With r²SCAN, we obtain for Dy2Ru3Ga9 intermetallic in Cmcm, no. 63 a volume per atom of 16.5 A^3/atom.

Calculations on CaCd2Se3 in Imm2 with r2SCAN's bands fitted to HSE06's (with spin-orbit coupling) yield a HSE06+SOC band gap of the bands used of 2.28 eV.

Calculations on Ag2MgSiSeS3 in Cm (temperature: 300) with Boltzmann equation in the hybrid HSE06 yield a direction-averaged lattice thermal conductivity κ_lat at room temperature from the HSE06 phonon BTE of 1.28 W/(m K), a lowest directional lattice thermal conductivity at room temperature from the Boltzmann transport equation with HSE06 of 1.08 W/(m K), a max-to-min anisotropy ratio of the phonon thermal conductivity at room temperature from HSE06 BTE calculations of 1.43, a HSE06-BTE average phonon linewidth normalized by frequency at room temperature of 4.24 % and a κC/(κP + κC) at room temperature (phonon BTE, HSE06) of 11.96 %.

Calculations on a (118) slab of scandium cobalt nickel silicide ScCoNiSi3 in I4/mmm, no. 139 (spin-unpolarized) with r²SCAN yield an E_vac − EF of 4.65 eV.

With r2SCANh, we obtain for the lithium niobium oxide LiNb2O5 in P1, no. 1 a calculated band gap of 1.14 eV.

Calculations on Ruddlesden-Popper Ba4Zr3S10 in I4/mmm, no. 139 with r2SCAN+rVV10 with the gap of HSE06, with independent particles yield a largest principal refractive index in the long-wavelength limit of 2.69 and a Wemple–DiDomenico oscillator energy of 4.2 eV.

Calculations on a (100) slab of barium indium nitride Ba3In3N5 in C2/c, no. 15 with r²SCAN yield an E_surf of 0.49 J/m^2.

With r²SCAN, we obtain for Nb6FeAl in Pm-3 a K0 of 170 GPa.

Calculations on wurtzite MgSe in P63mc (temperature: 300, grain: 20, mass of: Mg, mass: 65.4) with Boltzmann equation in r2SCAN, with Mg's mass set to 65.4 yield an average lattice thermal conductivity at room temperature (BTE, r2SCAN) with the atomic mass of one element changed of 17.15 W/(m K), a maximum directional κL at room temperature from the r2SCAN phonon Boltzmann transport equation with one element's mass modified of 17.51 W/(m K), a lattice thermal conductivity along the least conductive direction at room temperature (BTE, r2SCAN, one element's atomic mass modified) of 16.97 W/(m K), a r2SCAN-BTE phonon thermal conductivity anisotropy factor (highest/lowest direction) at room temperature after changing the atomic mass of one element of 1.03, a direction-averaged κL at room temperature without isotope scattering (r2SCAN phonon BTE, modified atomic mass for one element) of 18.28 W/(m K) and a r²SCAN BTE mode-averaged phonon linewidth normalized by frequency at room temperature with mass substitution on one element of 0.80 %.

With r²SCAN, we obtain for spinel CdAl2O4 (100) (remark: may be polar) an E_surf of 1.84 J/m^2.

With Boltzmann equation in r2SCAN, we obtain for the zinc beryllium sulfide ZnBe2S3 in Fdd2, no. 43 a relative coherence contribution to the lattice thermal conductivity at room temperature (BTE, r2SCAN) of 2.00 %, a mean ratio of phonon line width to phonon frequency at room temperature (DFT-BTE, r2SCAN) of 0.60 % and a r2SCAN direction-averaged lattice thermal conductivity κL at room temperature of 19.8 W/(m K).

Calculations on the thorium nickel boride ThNi2B2 in I4/mmm, no. 139 with r²SCAN yield a magnetic moment of 0.00 μB/atom.